According to DFT-PBEsol, a neutral rhodium vacancy (site 1 of 4) in Rh9Co2Zn (P4/mmm, #123) (48-atom cell) has a DOS within ~0.4 eV of EF of 1.321 states/eV per atom, a near-EF spin polarization of -4.37 %, a total spin magnetic moment of the cell of 23.65 μ_B and a largest local magnetic moment (spin contribution) of 1.841 μ_B.
According to DFT (r2SCAN), a neutral Pd-on-Ni antisite in Pt4Pd3Ni (C2/m) (32-atom cell) has a DOS within ~0.4 eV of EF of 1.246 states/eV per atom, a near-EF spin polarization of -17.34 %, a total spin magnetic moment of the cell of 9.971 μ_B and a largest local magnetic moment (spin contribution) of 1.201 μ_B.
At the r2SCAN+SOC level, Sn substituting for Pb in PbO2 (Pnma) (1 in 8) shows a DOS within ~0.4 eV of EF of 0.446 states/eV per atom.
According to rev-vdW-DF2, Co3Ni5 (P2/m, #10) has a DOS within ~0.4 eV of EF of 1.210 states/eV per atom, a near-EF spin polarization of -64.30 % and a largest local magnetic moment (spin contribution) of 1.635 μ_B.
At the HSE12s level, a beryllium substitutional on silicon in Hf5Si3 (P63/mcm, #193) (1 in 12) shows a DOS within ~0.4 eV of EF of 0.382 states/eV per atom.
According to DFT (r2SCAN), Co2AuS4 (I41/amd) has a DOS within ~0.4 eV of EF of 0.422 states/eV per atom.
According to DFT (r2SCAN), a calcium substitutional on platinum (site 3 of 3) in Pt3Al (P4/mbm, #127) (1 in 24) (remark: doubtful: a label or description may not fit the structure that was computed) has a DOS within ~0.4 eV of EF of 0.445 states/eV per atom.
According to HSE03, Nb4VN5 (P-6m2) has a DOS within ~0.4 eV of EF of 0.085 states/eV per atom.